Simulation summary

We ran r2SCAN on Li2Cu3 (P-1) and found that its net spin moment is 0.0 μB/atom.

We ran r2SCAN on KGdThTe6 (Imm2) and found that its net spin moment is 0.0 μB/atom.

We ran r2SCAN on Co2 Ga1 Ta1 (Fm-3m) and found that its net spin moment is 0.5 μB/atom.

When Bi1 Pb1 Tl1 (Cmc21) is calculated with r2SCAN, the net spin moment is 0.0 μB/atom.

We ran r2SCAN on Ca5As4P4 (C2/m) and found that its net spin moment is 0.0 μB/atom.

We ran r2SCAN on BaCdO2 (P3121) and found that its net spin moment is 0.0 μB/atom.

When SrAu2Zn3 (P6/mmm) is calculated with PBEsol, the net spin moment is 0.0 μB/atom.

We ran r²SCAN+rVV10 on Ga1 Sc5 Te4 (R-3m) (remark: the magnetic order is undecided) and found that its net spin moment is 0.1 μB/atom.

We ran r2SCAN on La2 O7 Si2 (P21/c) and found that its net spin moment is 0.0 μB/atom.

We ran r2SCAN on Zr2Mn3Ni (R-3m) and found that its net spin moment is 1.2 μB/atom.

We ran r2SCAN on TiTaSi (Fddd) and found that its net spin moment is 0.0 μB/atom.

We ran r2SCAN on BiGaO3 (Pcca) and found that its net spin moment is 0.0 μB/atom.

When N5 Sc1 Ti4 (Immm) is calculated with r2SCAN, the net spin moment is 0.0 μB/atom.

We ran r2SCAN on As2 Cu1 Ge1 (I-42d) and found that its net spin moment is 0.0 μB/atom.

When C1 Ga1 V3 (Pnma) is calculated with r2SCAN, the net spin moment is 0.0 μB/atom.

We ran r2SCAN on Co6AlSi (P4/mmm) and found that its net spin moment is 1.1 μB/atom.

We ran r2SCAN on B4 Ti3 Zn1 (Pmmm) and found that its net spin moment is 0.0 μB/atom.

We ran r2SCAN on B3 Mn5 (I4/mcm) and found that its net spin moment is 1.1 μB/atom.

When CrGe2 (I4/mmm) is calculated with r2SCAN, the net spin moment is 0.0 μB/atom.

We ran r2SCAN on tetragonal NaNbO3 (P4/mbm) and found that its net spin moment is 0.0 μB/atom.

When Ge7 Sn1 Te8 (R3m) is calculated with r²SCAN+rVV10, the net spin moment is 0.0 μB/atom.

When Ga4 La3 (Immm) is calculated with r²SCAN+rVV10, the net spin moment is 0.0 μB/atom.

We ran r2SCAN on B2 Ga1 Ir5 Mg2 (P4/mbm) and found that its net spin moment is 0.0 μB/atom.

We ran r2SCAN on La2 O1 (P4/mmm) and found that its net spin moment is 0.0 μB/atom.